Simulation summary

[r2SCAN with HSE06 band edges] Cu2ZnIn2S5 (No. 8), tin at the indium position, 2a site at (0.6, 0, 0.6): unpaired electrons (charge +1) = 0.00, unpaired electrons (charge 0) = 1
[r2SCAN+rVV10 with HSE06 band edges] Tl2GeSe3 (No. 2), germanium-on-selenium antisite defect, 2i site at (0.48, 0.6, 0.74) (remark: further charges may be stable): unpaired electrons (charge +2) = 0.00, unpaired electrons (charge +1) = 1, unpaired electrons (charge 0) = 0.00, unpaired electrons (charge -2) = 0.00
[r2SCAN with HSE06 band edges] LaCuOS (No. 129), oxygen vacancy (remark: further charges may be stable): unpaired electrons (charge +2) = 0.00, unpaired electrons (charge +1) = 1, unpaired electrons (charge 0) = 0.00
[r2SCAN with HSE06 band edges] CuNb13O33 (No. 12), native copper interstitial (remark: further charges may be stable; By its imaginary polar vibration the perfect crystal would distort at 0 K, and these numbers are for the undistorted form): unpaired electrons (charge +3) = 0.00, unpaired electrons (charge +2) = 1, unpaired electrons (charge +1) = 0.00
[r2SCAN with HSE06 band edges] Ca4GeN4 (No. 14), nitrogen-on-germanium antisite defect: unpaired electrons (charge +1) = 0.00, unpaired electrons (charge -1) = 0.00, unpaired electrons (charge -2) = 1
[r2SCAN+rVV10 with HSE06 band edges] MgPSeS2 (C2/m), F on S's site: unpaired electrons (charge +1) = 0.00, unpaired electrons (charge 0) = 1, unpaired electrons (charge -1) = 0.00
[r2SCAN with HSE06 band edges] AgZn2GaO4 (I-42m), N on O's site (remark: further charges may be stable): unpaired electrons (charge +1) = 0.00, unpaired electrons (charge 0) = 1
[r2SCAN with HSE06 band edges] Mg2CdZnS4 (No. 121), cerium at the cadmium position (remark: further charges may be stable): unpaired electrons (charge +2) = 0.00, unpaired electrons (charge +1) = 1, unpaired electrons (charge 0) = 2
[r2SCAN with HSE06 band edges] β-Si3N4 (P63/m), Si on N's site, site 2c at 1/3 2/3 0.25 (remark: further charges may be stable): unpaired electrons (charge +3) = 0.00, unpaired electrons (charge +2) = 1, unpaired electrons (charge +1) = 0.00, unpaired electrons (charge 0) = 1, unpaired electrons (charge -1) = 0.00
[r2SCAN with HSE06 band edges] CaNb2O4 (Pbcm), S on O's site, site 4d at 0.49 0.64 0.25 (remark: further charges may be stable): unpaired electrons (charge 0) = 0.00, unpaired electrons (charge -1) = 1
[r2SCAN with HSE06 band edges] Ba2InNbO6 (No. 225), barium vacancy (remark: further charges may be stable): unpaired electrons (charge +2) = 0.00, unpaired electrons (charge -1) = 1, unpaired electrons (charge -2) = 0.00
[r2SCAN with HSE06 band edges] Li4TaNb3O12 (No. 146), lithium-on-tantalum antisite defect: unpaired electrons (charge +1) = 1, unpaired electrons (charge 0) = 0.00, unpaired electrons (charge -4) = 0.00
[r2SCAN with HSE06 band edges] fluoborite (Mg3(BO3)F3), fluorine vacancy: unpaired electrons (charge +1) = 0.00, unpaired electrons (charge 0) = 1, unpaired electrons (charge -1) = 0.00
[r2SCAN+rVV10 with HSE06 band edges] BaS3 (No. 113), bromine at the sulfur position, 4e site (0.18, 0.68, 0.48): unpaired electrons (charge +1) = 0.00, unpaired electrons (charge 0) = 1, unpaired electrons (charge -1) = 0.00
[r2SCAN+rVV10 with HSE06 band edges] GeAsSe (No. 52), phosphorus at the selenium position: unpaired electrons (charge +1) = 0.00, unpaired electrons (charge 0) = 1, unpaired electrons (charge -1) = 0.00
[r2SCAN with HSE06 band edges] SrSi7N10 (No. 7), strontium vacancy: unpaired electrons (charge -1) = 1, unpaired electrons (charge -2) = 0.00
[r2SCAN with HSE06 band edges] 1:2 ordered perovskite Ba3MgNb2O9, cobalt at the magnesium position (remark: further charges may be stable): unpaired electrons (charge +3) = 2, unpaired electrons (charge +2) = 3, unpaired electrons (charge +1) = 4, unpaired electrons (charge 0) = 3, unpaired electrons (charge -1) = 2
[r2SCAN+rVV10 with HSE06 band edges] CaTe2 (No. 205), bromine at the tellurium position: unpaired electrons (charge +1) = 0.00, unpaired electrons (charge 0) = 1, unpaired electrons (charge -1) = 0.00
[r2SCAN with HSE06 band edges] gurimite (Ba3V2O8), molybdenum at the vanadium position: unpaired electrons (charge +1) = 0.00, unpaired electrons (charge 0) = 1
[r2SCAN with HSE06 band edges] Sr2(CN2)Cl2 (No. 12), native chlorine interstitial (remark: further charges may be stable): unpaired electrons (charge 0) = 1, unpaired electrons (charge -1) = 0.00
[r2SCAN+rVV10 with HSE06 band edges] Pt2SnS6 (No. 12), hydrogen in an interstitial position: unpaired electrons (charge +1) = 0.00, unpaired electrons (charge 0) = 1, unpaired electrons (charge -1) = 0.00
[r2SCAN with HSE06 band edges] Cu3VTe3S (R3m), S vacancy: unpaired electrons (charge +1) = 1, unpaired electrons (charge 0) = 0.00
[r2SCAN+rVV10 with HSE06 band edges] Sr2GaAlSe5 (Cmc21), N on Se's site, site 4a at 0 0.31 0.29: unpaired electrons (charge +2) = 1, unpaired electrons (charge +1) = 0.00, unpaired electrons (charge 0) = 1, unpaired electrons (charge -1) = 0.00
[r2SCAN with HSE06 band edges] Sc2WO6 (No. 136), manganese at the scandium position (remark: further charges may be stable): unpaired electrons (charge +3) = 1, unpaired electrons (charge +2) = 2, unpaired electrons (charge +1) = 3, unpaired electrons (charge 0) = 4, unpaired electrons (charge -1) = 5
[r2SCAN+rVV10 with HSE06 band edges] As2Se3 (No. 2), aluminum at the arsenic position, 2i site at (0.39, 0.69, 0.67) (remark: further charges may be stable): unpaired electrons (charge 0) = 0.00, unpaired electrons (charge -1) = 1, unpaired electrons (charge -2) = 0.00
[r2SCAN+rVV10 with HSE06 band edges] AgMg2InTe4 (No. 121), tin at the indium position: unpaired electrons (charge +1) = 0.00, unpaired electrons (charge 0) = 1, unpaired electrons (charge -1) = 0.00
[r2SCAN with HSE06 band edges] BaSiF6 (No. 166), oxygen at the fluorine position: unpaired electrons (charge +1) = 2, unpaired electrons (charge 0) = 1, unpaired electrons (charge -1) = 0.00
[r2SCAN with HSE06 band edges] RbNa2BO3 (Pmmn), Rb vacancy (remark: further charges may be stable): unpaired electrons (charge 0) = 1, unpaired electrons (charge -1) = 0.00
[r2SCAN with HSE06 band edges] SrCa5S6 (No. 12), lithium at the strontium position: unpaired electrons (charge +1) = 0.00, unpaired electrons (charge 0) = 1, unpaired electrons (charge -1) = 0.00
[r2SCAN with HSE06 band edges] cubic double perovskite Ba2CaMoO6, oxygen vacancy (remark: further charges may be stable; The perfect crystal gains by a distortion that a defect or a carrier set off in another calculation, so it is probably unstable at 0 K, and these numbers are for the undistorted form): unpaired electrons (charge +2) = 0.00, unpaired electrons (charge +1) = 1
[r2SCAN with HSE06 band edges] AuOF (No. 148), lithium in an interstitial position (remark: further charges may be stable): unpaired electrons (charge +1) = 0.00, unpaired electrons (charge 0) = 1
[r2SCAN with HSE06 band edges] Cu2InGaS4 (No. 82), gallium vacancy (remark: further charges may be stable): unpaired electrons (charge -1) = 2, unpaired electrons (charge -2) = 1, unpaired electrons (charge -3) = 0.00